Simulation summary

At the PBEsol level, a neutral O interstitial in L12 Pt3Pb in Pm-3m (32-atom cell) shows a maximum host-atom displacement of 0.334 Å.